Simulation summary

At the HSE06 level, NaAs₄O₆I in P6/mmm shows a theoretical bandgap of 3.6 eV.